DFT results

| Compound | Space group | Method | Result |
|---|---|---|---|
| CrHfSnO$_6$ (chromium hafnium tin oxide) | P$\bar{3}$1c | r2SCAN+U | average volume of chromium atoms by Bader partitioning 6.8 Å³; average volume of hafnium atoms by Bader partitioning 9.8 Å³; average volume of tin atoms by Bader partitioning 10.1 Å³; average volume of oxygen atoms by Bader partitioning 12.3 Å³ |
| V$_{12}$Ga$_3$Ge (vanadium gallium germanide) | Pmmm | r²SCAN | average volume of vanadium atoms by Bader partitioning 12.1 Å³; average volume of gallium atoms by Bader partitioning 17.0 Å³; average volume of germanium atoms by Bader partitioning 18.3 Å³ |
| Ba2Pd3Ga4Sn | P-4m2 | r²SCAN | average volume of barium atoms by Bader partitioning 25.4 Å³; average volume of palladium atoms by Bader partitioning 23.9 Å³; average volume of gallium atoms by Bader partitioning 18.6 Å³; average volume of tin atoms by Bader partitioning 25.6 Å³ |
| intermetallic Cs$_2$LiInBi$_2$ | Ibam | r2SCAN+rVV10 | average volume of cesium atoms by Bader partitioning 42.7 Å³; average volume of lithium atoms by Bader partitioning 4.6 Å³; average volume of indium atoms by Bader partitioning 26.7 Å³; average volume of bismuth atoms by Bader partitioning 55.7 Å³ |
| LuF$_3$ (lutetium fluoride) | P$\bar{3}$m1 | r²SCAN | average volume of lutetium atoms by Bader partitioning 11.4 Å³; average volume of fluorine atoms by Bader partitioning 14.6 Å³ |
| Y$_7$S$_8$ (yttrium sulfide) | Fm$\bar{3}$m | r²SCAN | average volume of yttrium atoms by Bader partitioning 15.0 Å³; average volume of sulfur atoms by Bader partitioning 28.8 Å³ |
| intermetallic Zr$_2$CuAl | Amm2 | r²SCAN | average volume of zirconium atoms by Bader partitioning 17.4 Å³; average volume of copper atoms by Bader partitioning 21.5 Å³; average volume of aluminum atoms by Bader partitioning 18.4 Å³ |
| intermetallic Sc$_2$TaRh$_3$ | Cmmm | r²SCAN | average volume of scandium atoms by Bader partitioning 10.2 Å³; average volume of tantalum atoms by Bader partitioning 13.9 Å³; average volume of rhodium atoms by Bader partitioning 21.5 Å³ |
| NaPb$_2$GaI$_6$ (sodium lead gallium iodide) | R3 | r2SCAN+rVV10 | average volume of sodium atoms by Bader partitioning 10.1 Å³; average volume of lead atoms by Bader partitioning 27.1 Å³; average volume of gallium atoms by Bader partitioning 24.2 Å³; average volume of iodine atoms by Bader partitioning 52.0 Å³ |
| Cs$_2$RbAg$_2$F$_7$ (cesium rubidium silver fluoride) | I4/mmm | r²SCAN | average volume of cesium atoms by Bader partitioning 34.3 Å³; average volume of rubidium atoms by Bader partitioning 24.3 Å³; average volume of silver atoms by Bader partitioning 14.2 Å³; average volume of fluorine atoms by Bader partitioning 14.7 Å³ |
| Fe$_6$Ge$_2$N | P4/mmm | r²SCAN | average volume of iron atoms by Bader partitioning 10.8 Å³; average volume of germanium atoms by Bader partitioning 16.1 Å³; average volume of nitrogen atoms by Bader partitioning 8.7 Å³ |
| Al$_5$Ge (aluminum germanide) | Cmmm | r²SCAN | average volume of aluminum atoms by Bader partitioning 14.9 Å³; average volume of germanium atoms by Bader partitioning 22.7 Å³ |
| Li4MgBr6 | Cc | r2SCAN+rVV10 | average volume of lithium atoms by Bader partitioning 4.0 Å³; average volume of magnesium atoms by Bader partitioning 6.4 Å³; average volume of bromine atoms by Bader partitioning 44.1 Å³ |
| intermetallic CoPd$_4$Au | Pmmm | r²SCAN | average volume of cobalt atoms by Bader partitioning 11.3 Å³; average volume of palladium atoms by Bader partitioning 15.3 Å³; average volume of gold atoms by Bader partitioning 17.0 Å³ |
| Ba$_4$Pd$_2$PtO$_{10}$ (barium palladium platinum oxide) | P2$_1$/c | r²SCAN | average volume of barium atoms by Bader partitioning 23.3 Å³; average volume of palladium atoms by Bader partitioning 11.1 Å³; average volume of platinum atoms by Bader partitioning 12.2 Å³; average volume of oxygen atoms by Bader partitioning 13.2 Å³ |
| CsZnRuF$_6$ (cesium zinc ruthenium fluoride) | Imma | r²SCAN | average volume of cesium atoms by Bader partitioning 38.1 Å³; average volume of zinc atoms by Bader partitioning 8.4 Å³; average volume of ruthenium atoms by Bader partitioning 12.4 Å³; average volume of fluorine atoms by Bader partitioning 14.2 Å³ |